| compound | system | theory | remark | quadrupole coupling C_Q of ⁷¹Ga [MHz] |
|---|---|---|---|---|
| InGaZnO₄ in the amorphous phase | Ga atom (bonded to 5 O at 1.86 to 2.00 Å), defect-free, quenched sample 7 | LAK on r2SCAN geometries | such values missed their lab check; a learned potential made the glass | 14.5 |